Simulation summary

low-density amorphous InGaZnO4 (5.53 g/cm³), O atom (bonded to 1 In, 1 Ga and 2 Zn; 3.45 Å from the defect) at an O vacancy (charge 0; the missing O was bonded to 2 In and 1 Ga; nearest metals In at 1.9 Å, In at 2.0 Å, Ga at 2.9 Å, Zn at 3.9 Å and Zn at 4.0 Å); HSE06 on r2SCAN geometries (remark: such values missed their lab check; a learned potential made the glass); ¹⁷O quadrupole coupling C_Q (eQV_zz/h) -3.19 MHz
alpha-CaF2, substitutional Sn impurity at the Ca site; DD-RSH-CAM; nearest-neighbour Sn–F distance, charge state +2 2.08 angstrom; off-centre displacement of the Sn atom at charge +2 0.00 angstrom; nearest-neighbour Sn–F distance, charge state -2 2.44 angstrom; off-centre displacement of the Sn atom at charge -2 0.38 angstrom; nearest-neighbour Sn–F distance, charge state -3 2.41 angstrom; off-centre displacement of the Sn atom at charge -3 0.83 angstrom
amorphous HfO2 film surface with an areal OH density of 6.7/nm², reaction Ru(tmm)(CO)3 → Ru(tmm)(CO)2* + CO (Ru(tmm)(CO)3 = tricarbonyl(trimethylenemethane)ruthenium) at a full inhibitor layer of aniline (bound by aniline + OH* → C6H6N* + H2O; 4.2 per nm²), surface cell area 1.19 nm²; r2SCAN+rVV10 (remark: not checked against measurements; a surface atom is drawn up, over an unknown barrier; from a constrained structure, not a true saddle; one patch of a glass that a learned potential made); transition-state level, with the zero of energy at the separated reactants 3.02 eV; ΔE‡ (from the adsorbed state) 3.51 eV; increase in TS energy caused by the inhibitor, relative to the uninhibited surface, each at its best site 2.31 eV
0.25 ML O(hcp)/Ru(0001)-(2×2), C atom (bonded to 3 H and C) of intact adsorbed MeCHO, 0.99 nm⁻² coverage; r2SCAN+rVV10; C–H bond length 1.09 angstrom; C-C bond distance 1.48 angstrom; height relative to the topmost heavy atom of the surface before adsorption 3.2 angstrom
amorphous In-Ga-Zn oxide (In:Ga:Zn = 4:2:3), metal atom (of those within 4 Å) whose 1s level changes most at interstitial H (charge +1); LAK ΔSCF on r2SCAN geometries (remark: not checked against measurements; a learned potential made the glass; without the cell's charged background, about 0.2 eV higher per unit of positive charge; some sites aren't minima in HSE06; some sites include a lasting rearrangement of the glass); mean In 3d core-level binding-energy shift over 9 In sites (relative to the In mean in the defect-free film) 0.14 eV; minimum In 3d core-level shift (CLS) across 9 In sites, referenced to the mean In binding energy in the defect-free film -0.43 eV; shift in In 3d core-electron binding energy (ΔCEBE) from the In average of the film without defects, maximum of 9 indium sites 0.39 eV; mean In 3d core-level binding-energy shift over the 5 sites bonded to 5 O (relative to the In mean in the defect-free film) 0.14 eV; mean In 3d core-level binding-energy shift over the 3 sites bonded to 6 O (relative to the In mean in the defect-free film) 0.06 eV
β-SiC, substitutional Ge impurity at the Si site, ground-state configuration in each charge state; HSE06 hybrid DFT (remark: not checked against measurements); diagonal component of the isotropic elastic dipole tensor, P11 = P22 = P33 (charge state 0, positive for lattice expansion) 4.3 eV
cubic ZrN in Fm-3m, No. 225, random substitution of nitrogen by carbon, mean over directions with stationary atoms, defect-to-lattice-site ratio 2.9:100, or 6% of the nitrogen positions; PBEsol + Kubo-Greenwood (remark: not checked against measurements); residual (zero-temperature) resistivity 1.9 μΩ-cm; ratio of residual resistivity ρ0 to defect content 0.66 μΩ cm per % of sites
wurtzite AlN:Mg,Zr (12.5 cation% Mg, 12.5 cation% Zr, substituted only in every second basal plane), Al36Mg6Zr6N48 supercell, cell shape and volume relaxed to zero stress; HSE06 hybrid DFT (remark: not checked against measurements); lattice parameter a 3.200 angstrom; c-axis lattice parameter 5.057 angstrom
a-InZnO (In:Zn = 1:3), Zn atom (bonded to 4 O; 3.08 Å from the defect) at an O vacancy holding one H (charge +1; as H on metal; the missing O was bonded to 3 In and 1 Zn; nearest metals Zn at 2.0 Å, In at 2.1 Å, In at 2.2 Å, In at 2.7 Å and Zn at 2.8 Å); r2SCAN meta-GGA (remark: not checked against measurements; a learned potential made the glass; without the cell's charged background, about 0.2 eV higher per unit of positive charge; with the core hole its sign may differ); initial-state Zn 1s binding energy relative to the average for zinc in the defect-free film 0.00 eV; Zn 1s binding energy shift in the initial-state approximation, relative to the same atom without the defect 0.04 eV
α-quartz SiO2 in P3221, B on Si's site next to Ge on Si's site, charge 0, spin 1/2, about C1 symmetry, nucleus: B with 3 O at 1.37 Å, part of the defect, 2.31 Å from the atom with the most spin; r2SCAN on HSE06 geometries; ¹¹B quadrupolar coupling constant CQ 3.37 MHz; integrated spin magnetization in the atom's Voronoi volume -0.004 electrons
bare anatase TiO2(101), top Ti atom (originally bonded to 5 O) carrying 3 Me2amd (the surface has 3 H on its O atoms; Me2amd = N,N'-dimethylacetamidinate), 1.55 nm² supercell; r2SCAN+rVV10 (remark: a state may be metastable); Bader charge of the Ti atom 2.24 e; Q_Bader(ligands, total) -1.40 e; Δz(Ti), outward positive 2.96 angstrom; smallest bond length linking the titanium atom to the surface 1.95 angstrom; Nb(Ti–surface), remaining 1
Si2N2O in Cmc21, Mn on Si's site, in its lowest form at each charge; DD-r2SCAN (remark: the supercell may bias an open shell's anisotropy; not checked against measurements); lowest principal value of the defect elastic dipole, q = -2, Fermi energy at the valence-band maximum (expansion positive) 10.1 eV; elastic dipole P_mid (intermediate eigenvalue, positive for outward expansion of the crystal), charge -2, EF = VBM 15.7 eV; maximum eigenvalue of the elastic dipole tensor Pij for q = -2 and EF = E_VBM (positive = expansive) 22.2 eV
dissociation of CH2C* into CHC* and H* on the Si-terminated TiSi(210) surface (lattice parameters b < c < a); rev-vdW-DF2 (remark: not checked against measurements); reaction energy with each species adsorbed separately 0.31 eV
amorphous In-Ga-Zn oxide (In:Ga:Zn = 1:4:1), O atom (of a hydroxyl; neighbours Ga at 1.87 Å (which has 4 O), Ga at 2.11 Å (6 O), Ga at 2.22 Å (5 O); H at 1.008 Å; 1.01 Å from the defect) at an O vacancy holding two H (charge +2; as one H on metal and a hydroxyl; the missing O was bonded to 1 In and 2 Ga; nearest metals Ga at 1.6 Å, Ga at 2.0 Å, In at 2.6 Å, Ga at 3.2 Å and Ga at 3.3 Å); LAK on r2SCAN geometries (remark: such values missed their lab check; a learned potential made the glass; the sign means little, as η is near 1); ¹⁷O quadrupole coupling C_Q (eQV_zz/h) 4.18 MHz; electric-field-gradient (EFG) asymmetry η 0.95
O diffusion along the Σ3 (112)[1-10] symmetric tilt grain boundary in fcc Rh; GGA-PBEsol (remark: the same calculation in r2SCAN missed its lab check); segregation energy, E_seg, with respect to the most stable bulk site in Rh (negative for attraction) -1.14 eV
reaction Ta(CH3O)5(g) + Si2Cl6(g) → TaSi2(s) + 5 CO(g) + 9/2 H2(g) + 6 HCl(g); r2SCAN+rVV10//rev-vdW-DF2 (remark: this method missed its lab check, putting depositions too far uphill); ΔEel for the reaction 16.05 eV; free energy change of the reaction at 200 °C, 1 bar of each gas 5.60 eV; free energy change of the reaction at 300 °C, 1 bar of each gas 3.81 eV; free energy change of the reaction at 400 °C, 1 bar of each gas 2.02 eV
CH3CO(a) → CH3C(a) + O(a) on CoAl(110)-Al/Co; harmonic transition-state theory on rev-vdW-DF2 (remark: this method missed its lab check on barriers); lg(k_fwd/s⁻¹) at 200 °C 8.3; lg(k_fwd/s⁻¹) at 300 °C 9.1; lg(k_fwd/s⁻¹) at 400 °C 9.7; log₁₀(k_−1/s⁻¹), reverse step, per site with θ = 1 for each reacting adsorbate, T = 300 °C 1.5
monolayer puckered GeSe (free-standing) containing Ge_Se; rev-vdW-DF2 (remark: the same atoms are lower as another defect; such values missed their lab check); (-/0) acceptor level above the valence band 0.72 eV; (-/0) acceptor level below the conduction band 0.47 eV; ε(0/-1) − E_vac -3.99 eV
aqueous [ReO3Cl(H2O)2], distorted octahedral, singlet; ωB97M-V/SMD//B3LYP-D4 with no outer waters; net atomic charge of rhenium from intrinsic atomic orbitals 2.10 e; IAO atomic charge of the chlorine ligand -0.54 e; mean q_IAO per oxo ligand -0.62 e; average net charge per water ligand from IAO population analysis 0.15 e; IAO charge on the most positive H 0.444 e
D022 TaNi3 in I4/mmm, No. 139; r2SCAN with spin–orbit coupling + Boltzmann transport (remark: the same calculation in r2SCAN missed its lab check); electron-phonon resistivity at 673 K along [100] 21.3 μΩ-cm; c-axis phonon-limited resistivity at 673 K 28.9 μΩ-cm; orientationally averaged phonon-limited resistivity at 673 K 23.4 μΩ-cm
gas-phase reaction ReO3Me + H2O → ReO3(OH) + CH4; ωB97M(2)//PBE0-D3(BJ) (remark: not checked against measurements); reaction enthalpy at 298 K -50.0 kJ mol⁻¹
dipolar dissociation (DD) channel e⁻ + WF5(NCO) → F⁻ + [WF4(NCO)]⁺ + e⁻ (gas phase); B2GP-PLYP-D3(BJ)//ωB97X-D3(BJ) (remark: not checked against measurements); thermodynamic threshold (T = 0 K) 9.81 eV
Al3Sc in Pm-3m, Ag on Al's site; r2SCAN meta-GGA; Ag Bader charge -1.29 e; Ag site moment, m(Ag) 0.0 μ_B; relaxation volume 2.3 Å³; nearest Ag–Al separation 2.86 angstrom; nearest Ag–Sc separation 2.95 angstrom
amorphous Si3N4 with 4.3 NH2 and 4.3 NH per nm², reaction N-H* + Hf(NO3)4 → N-Hf(NO3)3* + HNO3 at a full inhibitor layer of acetylacetone (enol) (bound by Hacac + NH2* → C5H7O2* + NH3; 3.4 per nm²), less one molecule per cell,, 1.16 nm² cell; r2SCAN+rVV10 (remark: not checked against measurements; its edge-sharing tetrahedra may be unusually reactive; one patch of a glass that a learned potential made; the slab has a lower form); ΔE_rxn (separated reactants → separated products) 0.68 eV
H interstitial at Si3N4/polar Al0.25Ga0.75N interfaces, 1.2 Å into the Al0.25Ga0.75N from interface 1, the metal face, (0001), of Al0.25Ga0.75N against Si3N4, bonded to 1 N at charge +1, bonded to 2 Al + 1 Ga at charge -1; TASK (remark: one site in one model; shallow levels aren't counted; its depth differs with its charge); stable defect charge at EF − EV = 0, with EV that of Al0.25Ga0.75N 1 e; stable defect charge state at EF = EC of Al0.25Ga0.75N -1 e
β-Ga2O3, substitutional Li impurity at the Ga site, Ga(tet) site, q = -2, N_defect = 1e20 cm^-3, T = 300 K, BTE-RTA, no scattering by free carriers; HSE06 (partly with r2SCAN force constants) + T-matrix and Boltzmann transport (remark: the same calculation in r2SCAN missed its lab check on dopants that give free carriers; the defect's scattering is probably a little low; the change in the bonds probably reaches beyond the atoms calculated); frequency at which the cumulative κL reaches 50% of its total 2.1 THz; MFP below which phonons contribute 50% of the lattice thermal conductivity 76 nm
gas-phase reaction Al2H2(CH3)4 → 2 AlH(CH3)2; rev-vdW-DF2//PBE0-D3(BJ) (remark: not checked against measurements); dissociation enthalpy ΔH_diss at 298 K 136.5 kJ mol⁻¹
rhombohedral CaIr3Si7 in R-3c, No. 167, r2SCAN-relaxed structure; LAK; Sharvin conductance per unit area through the (0001) plane 0.184 ×10¹⁵ S/m²; Sharvin conductance per unit area through the (10-10) plane 0.262 ×10¹⁵ S/m²; Sharvin conductance per unit area through the (11-20) plane 0.266 ×10¹⁵ S/m²; Sharvin conductance per unit area through the (10-11) plane 0.254 ×10¹⁵ S/m²
MoO2I adsorbed on Mo(110) precovered with 8.9 C per nm², 1.12 nm² cell; rev-vdW-DF2 (remark: this method missed its lab check on clean surfaces; the surface itself rearranges; the layer rearranges into a higher form than its reference, and a lower one may exist; a bond is so stretched that an adsorbate may be little more than its pieces; an adsorbed state may be short-lived; the layer has a lower arrangement that the search missed; may include a further rebuilding of the surface); adsorption energy relative to that on the clean surface (positive = destabilized) -0.02 eV
short-circuited NiAl/PbTiO3/NiAl (001) heterostructure with Ni-terminated NiAl and with PbTiO3 in the tetragonal P4mm phase, single-domain TiO2-terminated slab, 17 cation layers thick, CsCl-type NiAl constrained to the slab's in-plane lattice, abrupt contacts, polarization directed away from the contact where layer numbering starts; r2SCAN+rVV10 (remark: not checked against measurements); layer-resolved out-of-plane cation–anion polar shift (cation layer 1) 0.28 angstrom; layer-resolved out-of-plane cation–anion polar shift (cation layer 2) 0.31 angstrom; layer-resolved out-of-plane cation–anion polar shift (cation layer 3) 0.27 angstrom; layer-resolved out-of-plane cation–anion polar shift (cation layer 4) 0.34 angstrom; layer-resolved out-of-plane cation–anion polar shift (cation layer 5) 0.27 angstrom; layer-resolved out-of-plane cation–anion polar shift (cation layer 6) 0.34 angstrom
gaseous Mo(allyl), name: (allyl)molybdenum; ωB97M-V//ωB97X-D3(BJ) (remark: a ground state's spin is unsure); E(anion, optimized) − E(anion, neutral geometry) -0.03 eV
(OH + H)/Si(100)-(2×1) (1 OH and 1 H per dimer, all OH on the same side of the row), Mo(CO)6 adsorbed, surface cell area 1.18 nm², p = 10 Pa; transition-state theory on optB88-vdW//r2SCAN+rVV10 (remark: not checked against measurements); lg θeq for molecular adsorption at 250 °C, with no reactions considered -8.0